| Compound | Symmetry | Case | Method | Remark | Result |
|---|---|---|---|---|---|
| tungstenite (WS2) | P63/mmc, hexagonal | tin on the tungsten site (SnW) | r2SCAN+rVV10 | the spin is unsure | unpaired electrons (charge -1) 1; unpaired electrons (charge -2) 0.0; local moment on the Sn atom (charge -1, in its PAW sphere) 0.01 μB |
| the gas-phase reaction Si(CH3)2(N(CH3)2)2 + C6H5OH → Si(CH3)2(OC6H5)(N(CH3)2) + HN(CH3)2 | - | second reactant: a molecular model of a phenolic hydroxyl; surface modeled: an oxidised carbon mask, or a resist | ωB97X-D3(BJ) | - | Si-N distance (reacting bond in the first reactant) 1.73 Å; Si-N Mayer bond order (reacting bond in the first reactant) 1.09; Hirshfeld charge on the Si in the first reactant 0.43 e; H-O distance (reacting bond in the second reactant) 0.96 Å; H-O Mayer bond order (reacting bond in the second reactant) 0.96 |
| electron-induced dipolar dissociation of gaseous NiI(NH2) into NiI⁺ and NH2⁻ | - | - | PBE0-D3(BJ)//ωB97X-D3(BJ) | not checked against measurements; a ground state's spin is unsure | thermochemical threshold energy at 0 K 10.80 eV |
| gas-phase reaction MoOF4 + Si(OCH3)(OSiH3)3 → MoO(CH3O)F3 + SiF(OSiH3)3 | - | second reactant: a molecular model of a methoxy group; surface modeled: silica | transition-state theory with Eckart tunneling on ωB97M-V//ωB97X-D3(BJ) | not checked against measurements; overstated, as the saddle lies below the reactants | log10 of the rate constant in cm³ molecule⁻¹ s⁻¹ (100 °C, high-pressure limit) -17.6; log10 of the rate constant in cm³ molecule⁻¹ s⁻¹ (200 °C, high-pressure limit) -17.5; log10 of the rate constant in cm³ molecule⁻¹ s⁻¹ (300 °C, high-pressure limit) -17.4; log10 of the rate constant in cm³ molecule⁻¹ s⁻¹ (400 °C, high-pressure limit) -17.2 |